When an O vacancy (charge +1; the missing O was bonded to 3 In; nearest metals In at 1.8 Å, In at 2.3 Å, In at 2.4 Å, Ga at 2.9 Å and Ga at 3.5 Å) in a-InGaZnO4 model prepared by cooling at 3 K/ps is calculated with hybrid DFT (HSE06) (remark: not checked against measurements; a learned potential made the glass; it may ionize in a larger cell), the energy relative to the mean of the two neighbouring charge states (positive if this form is never stable) is 0.51 eV.
When the reaction Si-N + H2S → Si-SH + H-N of one molecule with one Si-N bond in hydrogenated amorphous silicon nitride (SiN:H) with 20% H (modelled as Si44N62H26) (at one 1.79 Å bond picked for a low transition state, for a low product and as typical, with the attacked Si bonded to 1 H and 3 N, and the leaving N to 1 H and 2 Si at angles of 109° and 136° to the bond) is calculated with r2SCAN+rVV10 (remark: barely checked against measurements; the glass is a bond-switching model; probably about 0.2 eV too low, to judge by coupled cluster on molecules), the activation barrier (from the molecule's lowest state beside the bond) is 0.18 eV.
When the Os2Al3-type Ru2Al3(110)/3.2 O atoms per nm²/Os2Al3-type Ru2Al3(110) junction (from bottom to top, no twist between close-packed directions) is calculated with DFT (PBEsol) (remark: the same calculation in r2SCAN missed its lab check; an idealized interface), the work of separation (at the weakest cut) is 3.50 J/m².
When a parallel bilayer of Bi2Se3 on InSe in AbbA BcAbC stacking (stacking order: bottom → top, anions: uppercase, in-plane lattices: strained to match) is calculated with DFT (LDA) (remark: not checked against measurements), the interlayer spacing between the facing atomic planes is 2.727 Å, the electrostatic potential step (vacuum above minus below) is -43.2 mV, the interlayer shear mode of rigid layers is 13.6 cm-1 and the interlayer breathing mode of rigid layers is 24.3 cm-1.
We ran transition-state theory on r2SCAN+rVV10 on the reaction Ge-H* + GeCl4 → Ge-Cl* + GeHCl3 on Ge(100)-(2×1):H with one H per dimer atom (1.28 nm² supercell, gas pressure 10 Pa) (remark: this method missed its lab check on sticking probabilities; with estimated vibrations) and found that its log10 of the net rate per site in s⁻¹, ignoring competing reactions (150 °C) is -9.7, its log10 of the net rate per site in s⁻¹, ignoring competing reactions (250 °C) is -7.7, its log10 of the net rate per site in s⁻¹, ignoring competing reactions (350 °C) is -6.4 and its log10 of the net rate per site in s⁻¹, ignoring competing reactions (450 °C) is -5.4.
We ran hybrid DFT (HSE06) on H_i point defect near the interface of a-HfO2 on a-SiO2 (amorphous SiO2 layer, 0.8 Å away from interface 1, bonded to 1 oxygen when the charge is +1 and to 1 hafnium when it is -1) (remark: one site in one model; shallow levels aren't counted; includes a wider rearrangement of the stack) and found that its stable charge with the Fermi level at the VBM of amorphous HfO2 is 1 e and its stable charge with the Fermi level at the CBM of amorphous HfO2 is -1 e.
When the band of the Si-O stretch of OH bonded to Hf and Si (mixed with the motion of the slab's own bonds; one mode per cell) at the reacting site before the step Hf-O-H* + ZrCl4 → Hf-O-ZrCl3* + HCl (earlier: HfCl4 binds at O-H and loses Cl as HCl, then H2O replaces the grafted group's Cl with OH, releasing HCl (three times)) on α-cristobalite SiO2(101) with 4.9 single silanols per nm² (1.6 nm² cell) is calculated with rev-vdW-DF2, the mean length of the stretching bonds is 1.682 Å.
We ran r2SCAN+rVV10 on fluorinated rutile SnO2(110), with 4.7 terminal F and 4.7 bridging F per nm², after adsorbing 1.6 HF per nm² (1.29 nm² cell) (remark: sensitive to the slab's thickness) and found that its mean Bader charge (added F bonded to 1 H) is -0.76 e and its mean F-H bond length (added F bonded to 1 H) is 0.940 Å.
We ran HISS on a-In-Ga-Zn-O (In:Ga:Zn = 3:1:2) containing an H_i defect (remark: a learned potential made the glass; not checked against measurements; only 8 of 28 sites gave a value; in r2SCAN it would probably ionise first at some sites; a larger cell would probably lower r2SCAN's barrier at most sites) and found that its standard deviation over sites of the lowest single-hop barrier (charge -1, from H on metal to a hydroxyl) is 0.49 eV.
We ran PBE0-D3(BJ) on gaseous ZnCl2(OMe2) and found that its dipole moment is 5.43 D, its HOMO energy is -8.37 eV, its calculated HOMO-LUMO gap is 7.57 eV, its zero-point energy is 221.5 kJ/mol, its standard entropy at 298 K is 407 J/(mol K) and its harmonic wavenumber of the strongest infrared band is 945 cm-1.
When the gas-phase reaction MoOCl4 + Si(OH)2(OSiH3)2 → MoO(OSi(OH)(OSiH3)2)Cl3 + HCl (second reactant: a molecular model of a geminal silanol; surface modeled: silica) is calculated with ωB97X-D3(BJ) (remark: the new group bends back onto the metal, which a surface may not allow), the Mo-O distance (new bond in the first product) is 1.85 Å, the Mo-O Mayer bond order (new bond in the first product) is 1.05 and the Hirshfeld charge on the Mo in the first product is 0.88 e.
We ran B2GP-PLYP-D3(BJ)//ωB97X-D3(BJ) on the electron-impact fragmentation of RuO3F gas into the cation RuO2F⁺ and the atomic anion O⁻ (remark: not checked against measurements; the double hybrid and the other functionals disagree; a ground state's spin is unsure; spin-contaminated) and found that its thermochemical threshold energy at 0 K is 13.67 eV.
We ran DFT (r2SCAN) on an In atom (bonded to 6 O; 2.92 Å from the defect) at interstitial H (charge +1; as a hydroxyl; nearest metals In at 2.6 Å, In at 2.7 Å, In at 2.8 Å, In at 2.9 Å and In at 3.0 Å) in a-InGaO (In:Ga = 3:1) (remark: not checked against measurements; a learned potential made the glass; includes a lasting rearrangement of the glass; without the cell's charged background, about 0.2 eV higher per unit of positive charge; with the core hole its sign may differ) and found that its initial-state In 1s binding-energy shift (relative to its element's mean in the defect-free film) is 0.49 eV and its initial-state In 1s binding-energy shift (relative to the same atom without the defect) is 0.22 eV.
We ran optB88-vdW//rev-vdW-DF2 on RhCl(CO)2 on Rh(111) with 6.0 preadsorbed O atoms per nm² (A = 1.01 nm²) (remark: the same calculation in rev-vdW-DF2 missed its lab check on clean surfaces) and found that its adsorption energy (negative if bound) is -2.62 eV and its change in adsorption energy from the clean surface (positive if weaker) is 0.92 eV.
We ran r2SCAN+rVV10 on a surface Al atom (bonded to 6 Ru and 4 Al, and to O of the adsorbate; 0.2 Å below the adsorbate-free surface's top heavy atom) beside intact adsorbed WOCl4 on pristine RuAl (110) facet (surface concentration Γ = 1.00 nm⁻²) (remark: at best metastable, as a reacted form is lower) and found that its shortest bond length Al-Ru is 2.41 Å, its longest bond length Al-Ru is 2.68 Å, its shortest bond length Al-Al is 2.79 Å, its longest bond length Al-Al is 3.01 Å and its bond length Al-O (to the adsorbate) is 1.99 Å.
When the etch step *Cu + *H → CuH(g) (the Cu is an adatom, and takes H from the terrace) on Cu(100) with 1.0 H per nm² on its terrace (1.01 nm² cell) is calculated with transition-state theory on rev-vdW-DF2//r2SCAN+rVV10 (remark: not checked against measurements; a higher saddle may lie on the way; the products lie above the transition state), the log10 of the rate constant of crossing the barrier in s⁻¹ (25 °C) is 9.2, the log10 of the rate constant of crossing the barrier in s⁻¹ (250 °C) is 10.8 and the log10 of the rate constant of crossing the barrier in s⁻¹ (600 °C) is 11.7.